Relaxed structures from a DFT study of a Ga dangling bond (backed by two As and one O) near the interface of Al2O3 on cation-terminated In0.5Ga0.5As(001)

They can include metastable forms and reference structures, such as a clean host or a free molecule. Learned potentials proposed many of the starting structures, and made any amorphous part.

A reaction's end (Al58As48Ga28H5In28NO98), relaxed in r2SCAN:
266
Lattice="11.849 0 0 0 11.7451 0 0.4268 0.5867 31.418" pbc="T T T"
In 0.48 0.128 0.071
H 4.891 2.662 0.117
In 6.539 5.702 0.054
O 7.967 10.659 0.099
Ga 9.093 3.106 0.175
Ga 2.504 3.538 0.261
In 11.456 6.557 0.26
In 6.173 0.135 0.444
Ga 9.037 9.33 0.835
Ga 2.954 9.192 0.868
As 4.44 4.77 1.594
As 10.26 4.729 1.699
As 1.73 1.732 1.789
As 7.783 1.742 1.809
As 1.601 7.459 1.815
As 7.595 7.524 1.764
As 10.623 10.787 1.921
As 4.489 10.656 1.995
In 0.085 3.244 3.145
In 6.037 3.268 3.125
Ga 3.155 6.124 3.242
Ga 9.157 0.378 3.326
Ga 8.921 6.11 3.274
In 6.05 9.01 3.3
In 0.158 9.103 3.322
Ga 3.081 0.39 3.37
As 4.516 1.823 4.734
As 1.737 4.657 4.657
As 7.584 4.666 4.742
As 10.353 7.595 4.698
As 7.706 10.557 4.66
As 10.42 1.862 4.796
As 4.403 7.631 4.763
As 1.753 10.581 4.777
In 6.092 0.266 6.149
In 0.145 6.147 6.142
In 0.136 0.313 6.213
Ga 3.092 3.238 6.176
Ga 8.99 3.256 6.22
In 6.027 6.164 6.207
Ga 3.086 9.123 6.237
Ga 9.013 9.09 6.162
As 7.64 7.649 7.649
As 10.364 10.563 7.636
As 1.743 1.777 7.666
As 7.644 1.751 7.661
As 4.43 4.694 7.664
As 10.382 4.712 7.653
As 1.706 7.632 7.652
As 4.476 10.584 7.661
Ga 3.098 0.3 9.117
Ga 9.01 0.278 9.113
In 6.039 3.225 9.121
In 11.962 3.224 9.127
Ga 3.069 6.162 9.107
Ga 9.015 6.181 9.099
In 6.04 9.098 9.138
In 11.941 9.092 9.114
As 10.372 1.738 10.592
As 4.444 1.765 10.594
As 1.693 4.729 10.58
As 7.649 4.719 10.565
As 4.444 7.594 10.584
As 10.368 7.61 10.601
As 1.693 10.577 10.556
As 7.647 10.562 10.591
In 6.079 0.321 12.049
Ga 3.056 3.253 12.008
Ga 9.013 3.25 12.019
Ga 3.026 9.061 11.976
Ga 8.984 9.063 12.044
In 11.96 0.268 12.085
In 6.068 6.161 12.084
In 11.962 6.161 12.106
As 4.415 10.522 13.363
As 1.675 1.842 13.489
As 7.654 1.838 13.503
As 4.433 4.677 13.499
As 10.334 10.505 13.511
As 10.376 4.659 13.559
As 7.67 7.608 13.587
As 1.687 7.671 13.561
Ga 3.089 0.289 14.745
Ga 9.008 0.312 14.896
Ga 3.069 6.143 14.938
In 5.997 9.152 14.904
In 5.984 3.212 15.017
In 11.945 3.229 15.114
Ga 9.031 6.084 15.07
In 11.82 9.008 15.077
As 1.624 10.721 16.206
As 4.508 1.487 16.33
As 7.471 10.784 16.304
As 4.507 7.58 16.389
As 10.38 1.596 16.504
As 7.66 4.559 16.532
As 1.781 4.731 16.486
As 10.388 7.454 16.687
Ga 2.905 9.07 17.41
Ga 8.764 9.13 17.494
Ga 3.074 2.925 17.616
In 6.426 6.455 17.793
In 0.435 0.489 18.018
Ga 8.888 2.836 18.005
O 1.528 8.02 18.147
In 6.089 0.407 18.273
In 0.5 6.202 18.301
O 7.386 8.178 18.384
O 1.625 2.137 18.571
O 7.86 1.509 18.917
O 4.343 3.345 18.931
H 9.651 3.721 19.025
O 2.815 10.038 19.089
O 8.753 10.183 19.118
O 3.371 6.033 19.504
O 4.337 0.712 19.587
Al 1.359 9 19.585
O 5.732 10.261 19.664
O 0.737 4.636 19.756
Al 4.585 4.853 19.775
O 6.075 5.845 19.785
Al 7.227 9.313 19.752
O 11.505 9.346 19.827
O 11.673 11.771 19.949
Al 1.161 2.966 20.057
Al 10.202 10.655 20.119
Al 4.05 10.8 20.138
O 11.804 6.971 20.466
Al 4.387 2.259 20.558
Al 8.029 1.483 20.736
O 11.478 2.511 20.804
O 6.289 2.211 20.884
O 2.276 8.331 20.945
Al 3.11 6.824 20.99
O 9.592 0.502 21.107
O 2.611 2.937 21.073
Al 0.475 5.522 21.241
O 7.208 8.222 21.186
Al 11.018 8.351 21.329
O 4.767 4.034 21.362
Al 6.214 6.724 21.354
O 9.604 9.559 21.41
O 8.579 3.106 21.49
Al 11.436 0.856 21.624
O 3.21 10.624 21.796
Al 10.309 3.293 21.927
Al 6.723 3.695 21.897
O 7.357 11.925 21.897
O 2.14 5.668 21.988
O 4.565 6.935 21.98
O 4.319 1.211 22.153
O 10.974 4.915 22.223
O 6.942 5.444 22.349
O 1.263 0.926 22.371
Al 3.084 4.081 22.421
O 9.906 7.398 22.455
Al 8.506 8.56 22.485
O 0.35 9.057 22.517
Al 2.169 9.255 22.469
Al 6 1.091 22.587
Al 8.992 11.488 22.79
Al 2.89 12.118 22.794
O 10.874 11.446 23.027
O 11.022 2.314 23.23
O 6.53 2.698 23.346
Al 10.289 6.035 23.476
O 1.615 3.744 23.589
O 2.894 8.099 23.631
O 4.169 4.745 23.687
O 8.557 9.966 23.663
Al 1.052 2.057 23.777
Al 3.819 6.557 23.792
O 7.614 7.686 23.816
Al 11.815 10.225 23.815
O 8.836 1.165 23.929
Al 7.287 5.988 24.035
O 1.798 10.326 24.072
O 8.964 5.174 24.228
O 2.809 1.285 24.337
O 6.169 0.454 24.354
O 11.763 6.364 24.424
Al 7.332 1.771 24.59
Al 1.186 5.104 24.706
O 5.292 6.8 24.725
Al 10.317 1.658 24.873
Al 8.179 8.933 25.086
Al 2.41 8.973 25.098
O 12.097 1.433 25.213
Al 5.057 4.638 25.222
O 6.815 4.778 25.238
O 2.634 5.934 25.239
O 11.024 9.547 25.231
O 6.356 9.528 25.375
O 9.473 7.556 25.541
Al 8.547 4.129 25.696
Al 11.409 7.765 25.695
O 10.241 3.337 25.762
Al 6.081 11.211 25.828
Al 3.701 1.44 25.858
O 4.657 2.996 25.943
Al 5.402 8.145 25.893
O 7.835 2.511 26.054
O 1.25 8.304 26.214
O 3.733 8.737 26.222
O 9.752 12.226 26.246
O 1.03 4.293 26.284
O 4.575 11.785 26.527
O 8.589 9.684 26.69
Al 10.281 10.493 26.698
Al 0.731 1.024 26.821
O 4.542 5.339 26.885
Al 2.618 5.096 26.989
Al 9.379 6.643 27.045
O 11.143 6.564 27.038
O 2.39 1.462 27.092
Al 11.421 3.643 27.066
O 6.575 7.442 27.074
O 12.093 11.153 27.063
O 8.741 5.024 27.247
O 6.948 12.04 27.173
Al 8.463 1.258 27.348
Al 2.599 8.075 27.6
Al 4.862 3.642 27.693
O 11.548 2.048 27.858
O 1.914 6.427 27.976
Al 7.62 8.816 28.025
O 3.102 3.773 28.137
Al 5.601 6.309 28.125
O 10.81 9.439 28.215
Al 5.42 12.042 28.339
Al 12.099 6.189 28.439
O 4.16 7.523 28.412
O 6.021 9.677 28.379
O 4.913 2.075 28.48
O 8.768 2.636 28.537
O 6.274 4.585 28.461
O 8.86 7.443 28.462
Al 12.206 10.395 28.624
Al 3.045 1.944 28.718
Al 8.033 4.213 28.714
O 11.72 4.479 28.657
O 1.954 9.504 28.699
O 9.255 12.017 28.781
O 3.688 11.898 29.125
Al 10.566 1.381 29.226
Al 5.185 8.551 29.415
Al 9.984 8.457 29.465
O 8.409 9.471 29.523
O 6.189 7.105 29.743
O 11.413 7.157 29.675
O 11.773 11.767 29.723
Al 3.017 10.466 29.767
Al 8.097 11.141 29.78
O 6.519 11.926 29.8
O 1.72 2.191 29.918
Al 0.57 3.55 30.023
H 5.541 2.511 30.069
H 3.83 3.862 30.456
O 8.295 4.684 30.471
O 10.868 2.657 30.568
O 4.185 9.379 30.573
H 6.795 3.24 30.859
N 5.957 2.679 30.994
O 1.277 4.763 31.087
O 10.486 8.823 31.169
O 2.162 10.795 31.265

A reaction's end (Al58As48Ga28H5In28NO98), relaxed in r2SCAN:
266
Lattice="11.849 0 0 0 11.7451 0 0.4268 0.5867 31.418" pbc="T T T"
In 6.58 5.696 0.036
In 0.483 0.085 0.085
Ga 9.131 3.123 0.099
O 7.845 10.671 0.203
In 5.851 0.393 0.346
In 11.392 6.73 0.304
Ga 2.845 3.143 0.48
Ga 2.957 9.19 0.883
Ga 8.949 9.361 0.859
As 7.688 1.778 1.642
As 10.318 4.725 1.635
As 4.464 4.762 1.61
As 1.584 7.481 1.834
As 7.594 7.484 1.775
As 1.677 1.577 1.929
As 10.588 10.775 1.915
As 4.487 10.648 2
In 0.081 3.235 3.137
In 6.04 3.265 3.113
Ga 9.05 0.375 3.222
Ga 3.122 6.096 3.228
Ga 8.947 6.067 3.251
In 6.044 8.992 3.276
In 0.134 9.117 3.344
Ga 3.067 0.278 3.449
As 7.682 10.547 4.638
As 4.514 1.796 4.719
As 10.343 1.844 4.723
As 1.726 4.633 4.657
As 7.593 4.643 4.729
As 4.383 7.612 4.735
As 10.343 7.573 4.691
As 1.722 10.527 4.852
In 6.078 0.247 6.145
In 0.134 6.125 6.139
Ga 8.998 9.078 6.142
In 11.922 0.321 6.179
Ga 3.094 3.208 6.165
Ga 8.976 3.227 6.211
In 6.018 6.148 6.176
Ga 3.074 9.064 6.263
As 1.715 1.758 7.639
As 4.429 4.675 7.647
As 10.37 4.685 7.643
As 7.625 7.633 7.629
As 10.345 10.548 7.625
As 7.634 1.726 7.659
As 1.693 7.587 7.669
As 4.466 10.556 7.655
Ga 3.075 0.276 9.094
Ga 8.998 0.257 9.112
In 6.031 3.207 9.111
In 11.956 3.207 9.12
Ga 3.069 6.127 9.11
Ga 9.003 6.162 9.082
In 6.033 9.078 9.133
In 11.929 9.079 9.103
As 1.683 10.558 10.548
As 4.428 1.744 10.574
As 10.366 1.719 10.586
As 1.687 4.703 10.58
As 7.642 4.702 10.556
As 4.439 7.573 10.58
As 10.358 7.592 10.586
As 7.638 10.541 10.589
In 6.066 0.308 12.036
Ga 3.052 3.229 12.004
Ga 9.008 3.235 12.011
Ga 3.022 9.044 11.969
Ga 8.98 9.043 12.038
In 11.956 0.253 12.08
In 6.065 6.144 12.081
In 11.956 6.148 12.095
As 4.411 10.507 13.357
As 1.673 1.823 13.486
As 7.647 1.821 13.493
As 4.43 4.657 13.493
As 10.331 10.487 13.504
As 10.373 4.645 13.552
As 7.668 7.591 13.583
As 1.683 7.654 13.555
Ga 3.09 0.274 14.743
Ga 9.005 0.297 14.886
Ga 3.068 6.126 14.932
In 5.998 9.14 14.896
In 5.984 3.198 15.013
In 11.946 3.219 15.106
Ga 9.031 6.07 15.066
In 11.82 8.995 15.072
As 1.626 10.706 16.202
As 4.509 1.474 16.329
As 7.472 10.772 16.299
As 4.511 7.564 16.382
As 10.382 1.584 16.492
As 7.659 4.547 16.529
As 1.781 4.717 16.485
As 10.389 7.441 16.684
Ga 2.913 9.058 17.404
Ga 8.766 9.12 17.49
Ga 3.079 2.915 17.619
In 6.431 6.448 17.793
In 0.441 0.486 18.006
Ga 8.896 2.827 17.996
O 1.537 8.01 18.145
In 6.098 0.399 18.271
In 0.504 6.194 18.3
O 7.39 8.17 18.386
O 1.635 2.125 18.579
O 7.87 1.5 18.912
O 4.348 3.343 18.933
H 9.667 3.708 19.014
O 2.829 10.029 19.082
O 8.76 10.175 19.112
O 3.387 6.035 19.507
O 4.348 0.71 19.584
Al 1.371 8.995 19.58
O 5.744 10.258 19.668
O 0.753 4.625 19.755
Al 4.595 4.849 19.778
O 6.086 5.841 19.788
Al 7.238 9.306 19.754
O 11.517 9.337 19.824
O 11.682 11.761 19.936
Al 1.175 2.956 20.065
Al 10.21 10.641 20.114
Al 4.059 10.797 20.135
O 11.812 6.959 20.46
Al 4.403 2.256 20.558
Al 8.047 1.479 20.73
O 11.491 2.502 20.816
O 6.305 2.209 20.879
O 2.284 8.329 20.944
Al 3.126 6.827 20.993
O 9.605 0.492 21.099
O 2.626 2.935 21.084
Al 0.495 5.516 21.237
O 7.219 8.217 21.19
Al 11.028 8.339 21.325
O 4.784 4.031 21.364
Al 6.224 6.721 21.358
O 9.613 9.537 21.399
O 8.598 3.101 21.485
Al 11.449 0.837 21.605
O 3.21 10.628 21.79
Al 10.324 3.289 21.936
Al 6.739 3.694 21.889
O 7.379 11.93 21.902
O 2.155 5.669 21.986
O 4.578 6.944 21.987
O 4.341 1.206 22.147
O 10.996 4.912 22.22
O 6.967 5.441 22.344
O 1.266 0.93 22.364
Al 3.097 4.084 22.432
O 9.921 7.387 22.468
Al 8.52 8.551 22.486
O 0.353 9.048 22.513
Al 2.17 9.257 22.466
Al 6.021 1.099 22.586
Al 9.006 11.493 22.798
Al 2.899 12.129 22.78
O 10.886 11.439 23.01
O 11.025 2.34 23.26
O 6.557 2.705 23.341
Al 10.32 6.021 23.478
O 1.625 3.749 23.602
O 2.885 8.099 23.631
O 4.181 4.762 23.687
O 8.569 9.959 23.66
Al 1.051 2.062 23.772
Al 3.813 6.565 23.798
O 7.626 7.673 23.823
Al 11.815 10.217 23.808
O 8.863 1.157 23.956
Al 7.346 5.964 24.024
O 1.792 10.328 24.066
O 8.999 5.154 24.234
O 6.199 0.466 24.343
O 2.822 1.3 24.317
O 11.772 6.351 24.453
Al 7.356 1.786 24.593
Al 1.201 5.094 24.736
O 5.262 6.799 24.768
Al 10.328 1.69 24.911
Al 8.185 8.928 25.088
Al 2.4 8.981 25.094
O 12.105 1.429 25.21
Al 5.061 4.706 25.238
O 6.831 4.804 25.249
O 11.028 9.543 25.229
O 2.646 5.929 25.261
O 6.365 9.53 25.37
O 9.481 7.556 25.571
Al 8.568 4.145 25.733
Al 11.41 7.754 25.717
Al 3.733 1.458 25.828
O 10.269 3.362 25.826
Al 6.111 11.22 25.807
O 4.652 3.039 25.934
Al 5.393 8.162 25.907
O 7.856 2.525 26.058
O 1.25 8.299 26.218
O 3.726 8.771 26.211
O 9.777 0.505 26.296
O 1.054 4.291 26.32
O 4.599 11.79 26.484
O 8.595 9.71 26.677
Al 10.294 10.503 26.685
Al 0.747 1.024 26.811
O 4.54 5.351 26.928
Al 2.629 5.089 27.025
O 2.41 1.451 27.05
Al 11.456 3.661 27.136
O 11.145 6.552 27.083
Al 9.378 6.668 27.088
O 6.569 7.494 27.106
O 12.118 11.151 27.052
O 6.977 12.04 27.164
O 8.719 5.062 27.273
Al 8.476 1.281 27.389
Al 2.61 8.09 27.592
Al 4.871 3.637 27.701
O 11.596 2.049 27.881
O 1.939 6.441 27.999
Al 7.621 8.893 28.026
Al 5.598 6.335 28.149
O 3.115 3.755 28.194
O 10.808 9.457 28.202
Al 5.447 11.999 28.309
O 4.917 2.035 28.41
O 4.185 7.592 28.386
O 6.014 9.774 28.402
O 8.78 2.687 28.532
O 6.26 4.596 28.498
Al 12.124 6.211 28.485
O 8.849 7.503 28.482
Al 12.221 10.389 28.609
Al 3.079 1.856 28.668
Al 8.013 4.232 28.736
O 11.847 4.48 28.743
O 1.954 9.493 28.7
O 9.249 12.082 28.869
O 3.725 11.837 29.086
Al 10.631 1.372 29.256
Al 5.203 8.594 29.415
Al 9.963 8.52 29.466
O 8.401 9.559 29.521
O 11.432 7.207 29.7
O 11.787 11.733 29.726
H 3.622 5.376 29.841
O 6.197 7.145 29.754
Al 3.023 10.442 29.769
O 6.512 12.051 29.809
O 1.809 2.039 29.909
Al 8.08 11.222 29.884
Al 0.778 3.487 30.051
H 4.838 2.485 30.164
H 4.161 5.721 30.226
O 8.338 4.755 30.45
O 10.973 2.652 30.578
O 4.192 9.371 30.592
H 5.579 3.51 31.117
O 1.744 4.468 31.118
N 4.883 2.764 31.153
O 10.433 8.881 31.174
O 2.166 10.77 31.263

A reaction's end (Al58As48Ga28H5In28NO98), relaxed in r2SCAN:
266
Lattice="11.849 0 0 0 11.7451 0 0.4268 0.5867 31.418" pbc="T T T"
In 6.558 5.692 0.043
In 0.478 0.144 0.07
H 3.935 1.593 0.143
O 7.989 10.645 0.099
H 5.145 2.681 0.157
Ga 9.07 3.114 0.159
Ga 2.497 3.705 0.228
In 11.457 6.5 0.249
In 6.176 0.06 0.473
Ga 9.052 9.311 0.838
Ga 2.942 9.177 0.872
As 4.452 4.804 1.616
As 1.755 1.786 1.738
As 10.235 4.716 1.711
As 7.734 1.753 1.754
As 1.584 7.446 1.813
As 7.593 7.519 1.767
As 10.624 10.793 1.915
As 4.484 10.599 2.032
In 0.084 3.246 3.136
In 6.024 3.273 3.133
Ga 3.075 0.397 3.343
Ga 9.124 0.383 3.285
Ga 3.148 6.143 3.259
Ga 8.914 6.11 3.28
In 6.048 8.971 3.332
In 0.149 9.101 3.318
As 4.506 1.818 4.729
As 1.73 4.656 4.657
As 7.578 4.663 4.746
As 10.347 7.596 4.699
As 7.7 10.557 4.652
As 10.4 1.854 4.767
As 4.393 7.62 4.798
As 1.745 10.588 4.763
In 6.086 0.263 6.143
In 0.14 6.148 6.143
In 0.117 0.31 6.195
Ga 3.082 3.233 6.174
Ga 8.989 3.252 6.213
In 6.02 6.146 6.226
Ga 3.077 9.136 6.24
Ga 9.009 9.094 6.159
As 10.377 4.71 7.65
As 7.635 7.649 7.646
As 10.358 10.564 7.636
As 7.64 1.748 7.655
As 1.727 1.771 7.656
As 4.418 4.68 7.673
As 1.699 7.636 7.651
As 4.471 10.589 7.663
Ga 3.086 0.302 9.114
Ga 9.004 0.278 9.112
In 6.036 3.217 9.124
In 11.956 3.222 9.124
Ga 3.062 6.163 9.106
Ga 9.01 6.181 9.096
In 6.033 9.097 9.136
In 11.933 9.091 9.115
As 10.366 1.737 10.591
As 4.435 1.762 10.595
As 1.686 4.728 10.579
As 7.644 4.718 10.563
As 4.439 7.593 10.583
As 10.362 7.609 10.601
As 1.686 10.577 10.556
As 7.641 10.561 10.589
In 6.072 0.319 12.048
Ga 3.051 3.254 12.008
Ga 9.008 3.25 12.018
Ga 3.022 9.061 11.975
Ga 8.979 9.062 12.043
In 11.955 0.269 12.084
In 6.063 6.161 12.083
In 11.956 6.16 12.105
As 4.41 10.521 13.365
As 1.671 1.842 13.488
As 7.649 1.837 13.502
As 4.429 4.677 13.498
As 10.329 10.505 13.51
As 10.372 4.658 13.56
As 7.666 7.607 13.586
As 1.683 7.67 13.561
Ga 3.085 0.289 14.745
Ga 9.004 0.313 14.895
Ga 3.066 6.143 14.938
In 5.994 9.152 14.904
In 5.981 3.212 15.016
In 11.942 3.23 15.114
Ga 9.027 6.084 15.07
In 11.817 9.009 15.076
As 1.621 10.721 16.207
As 4.505 1.486 16.329
As 7.469 10.784 16.304
As 4.504 7.58 16.39
As 10.378 1.596 16.504
As 7.656 4.559 16.532
As 1.779 4.731 16.486
As 10.386 7.454 16.687
Ga 2.903 9.071 17.41
Ga 8.763 9.131 17.495
Ga 3.074 2.925 17.617
In 6.425 6.457 17.793
In 0.433 0.491 18.02
Ga 8.886 2.836 18.005
O 1.527 8.02 18.148
In 6.088 0.407 18.273
In 0.498 6.204 18.301
O 7.385 8.179 18.385
O 1.625 2.138 18.571
O 7.859 1.509 18.918
O 4.343 3.347 18.932
H 9.649 3.722 19.024
O 2.814 10.039 19.089
O 8.753 10.184 19.119
O 3.374 6.036 19.505
O 4.338 0.713 19.587
Al 1.358 9 19.587
O 5.732 10.262 19.665
O 0.74 4.638 19.756
Al 4.587 4.854 19.776
O 6.077 5.846 19.786
Al 7.228 9.314 19.753
O 11.505 9.347 19.828
O 11.673 11.773 19.951
Al 1.163 2.968 20.057
Al 10.202 10.656 20.12
Al 4.05 10.8 20.138
O 11.806 6.973 20.467
Al 4.389 2.26 20.558
Al 8.029 1.484 20.737
O 11.478 2.513 20.802
O 6.29 2.213 20.886
O 2.277 8.332 20.947
Al 3.112 6.827 20.991
O 9.592 0.504 21.109
O 2.613 2.938 21.074
Al 0.477 5.524 21.241
O 7.209 8.224 21.187
Al 11.019 8.353 21.33
O 4.768 4.036 21.362
Al 6.216 6.726 21.355
O 9.605 9.561 21.412
O 8.58 3.108 21.49
Al 11.436 0.859 21.626
O 3.21 10.625 21.797
Al 10.31 3.295 21.924
Al 6.725 3.697 21.898
O 7.357 11.926 21.9
O 2.142 5.67 21.988
O 4.567 6.937 21.982
O 4.321 1.212 22.153
O 10.976 4.916 22.222
O 1.264 0.927 22.37
Al 3.087 4.083 22.421
O 6.945 5.445 22.35
O 9.906 7.399 22.456
Al 8.506 8.563 22.487
O 0.349 9.06 22.517
Al 2.169 9.256 22.471
Al 6.001 1.093 22.59
Al 8.991 11.491 22.793
Al 2.892 12.12 22.793
O 10.874 11.449 23.032
O 11.023 2.315 23.226
O 6.531 2.7 23.348
Al 10.291 6.036 23.474
O 1.618 3.747 23.587
O 2.896 8.101 23.632
O 4.173 4.746 23.689
O 8.556 9.969 23.666
Al 1.055 2.06 23.774
Al 3.823 6.559 23.793
O 7.614 7.688 23.817
Al 11.814 10.226 23.817
O 8.835 1.171 23.93
Al 7.291 5.989 24.037
O 1.797 10.326 24.075
O 8.968 5.176 24.231
O 2.813 1.287 24.336
O 6.169 0.457 24.359
O 11.766 6.368 24.421
Al 7.331 1.776 24.596
Al 1.19 5.109 24.703
O 5.295 6.801 24.728
Al 10.319 1.66 24.869
Al 8.18 8.934 25.089
Al 2.409 8.973 25.1
O 12.099 1.435 25.209
Al 5.062 4.64 25.224
O 6.819 4.779 25.238
O 2.638 5.937 25.237
O 11.022 9.546 25.233
O 6.357 9.529 25.379
O 9.47 7.556 25.546
Al 8.549 4.131 25.701
Al 11.407 7.766 25.695
O 10.242 3.338 25.759
Al 6.084 11.212 25.832
Al 3.708 1.441 25.855
O 4.666 2.995 25.943
Al 5.402 8.146 25.897
O 7.836 2.513 26.063
O 1.249 8.305 26.217
O 3.733 8.739 26.224
O 9.757 12.228 26.241
O 1.033 4.298 26.279
O 4.58 11.788 26.534
O 8.59 9.688 26.693
Al 10.283 10.495 26.702
Al 0.73 1.024 26.816
O 4.551 5.341 26.888
Al 2.623 5.099 26.983
Al 9.377 6.637 27.049
O 11.142 6.559 27.032
O 2.391 1.454 27.086
Al 11.425 3.647 27.06
O 6.574 7.447 27.081
O 12.094 11.154 27.061
O 6.953 12.041 27.176
Al 8.471 1.254 27.344
O 8.737 5.018 27.256
Al 2.6 8.081 27.604
Al 4.872 3.643 27.696
O 11.558 2.055 27.853
O 1.919 6.428 27.974
Al 7.623 8.819 28.028
O 3.106 3.767 28.117
Al 5.604 6.309 28.133
O 10.814 9.446 28.223
Al 5.431 12.047 28.347
Al 12.102 6.191 28.43
O 4.161 7.528 28.416
O 6.024 9.687 28.39
O 4.921 2.08 28.488
O 8.808 2.632 28.541
O 6.276 4.581 28.473
O 8.863 7.446 28.462
O 11.722 4.482 28.649
Al 12.207 10.409 28.628
Al 3.042 1.952 28.701
Al 8.032 4.198 28.73
O 1.956 9.516 28.703
O 9.267 12.011 28.772
O 3.694 11.909 29.137
Al 10.55 1.412 29.215
Al 5.186 8.555 29.419
Al 9.99 8.454 29.467
O 8.414 9.471 29.524
O 6.189 7.108 29.747
O 11.417 7.158 29.665
O 11.783 11.794 29.716
Al 3.019 10.476 29.773
Al 8.114 11.144 29.779
O 6.542 11.945 29.806
O 1.751 2.239 29.93
Al 0.564 3.571 30.028
H 5.295 2.354 30.212
H 3.802 4.228 30.376
O 8.309 4.713 30.461
O 10.87 2.672 30.569
O 4.182 9.382 30.577
O 1.216 4.83 31.087
N 5.313 2.345 31.242
O 10.488 8.801 31.174
O 2.168 10.81 31.274
